{"compound": "ScVO3", "space_group": "Pnma", "method": "r2SCAN", "calculated band gap [eV]": 0.4}
{"compound": "MgTeO4", "space_group": "F-43m", "method": "r2SCAN", "calculated band gap [eV]": 3.5}
{"compound": "α-cristobalite GeO2 (100)", "space_group": "P4_12_12", "system": "7.5-Å-thick slab", "expt.": "bulk GeO2 (amorphous): optical gap 5.6 eV (absorption edge, fused glass)", "method": "r2SCAN", "calculated band gap [eV]": 3.5}
{"compound": "SrAuIn (010)", "space_group": "Pnma", "system": "4.7-Å-thick slab", "method": "HSE06", "calculated band gap [eV]": 0.0}
{"compound": "K2TlVSe4 (001)", "space_group": "I-42m", "system": "7.6-Å-thick slab", "method": "r2SCAN", "calculated band gap [eV]": 1.7}
{"compound": "LaRuIn", "space_group": "P-62m", "method": "PBEsol+DMFT", "calculated band gap [eV]": 0.0}
{"compound": "NaAlI4 (100)", "space_group": "I-4", "system": "10.7-Å-thick slab", "method": "r²SCAN+rVV10", "calculated band gap [eV]": 4.4}
{"compound": "HfNbCN (11-20)", "space_group": "P3m1", "system": "7.8-Å-thick slab", "method": "PBEsol", "calculated band gap [eV]": 0.0}
{"compound": "AgInSnSe4", "space_group": "Imma", "expt.": "AgInSnSe4 (tetragonal): band gap 0.94 eV", "method": "HSE06", "calculated band gap [eV]": 0.7}
{"compound": "Al2Ga4SeS5", "space_group": "Cm", "method": "HSE06+D3", "calculated band gap [eV]": 2.4}
{"compound": "VIr8Ni2 (100)", "space_group": "C2/m", "system": "19.5-Å-thick slab", "method": "HSE06", "calculated band gap [eV]": 0.0}
{"compound": "TiVO4", "space_group": "P21/m", "method": "HSE06", "calculated band gap [eV]": 2.7}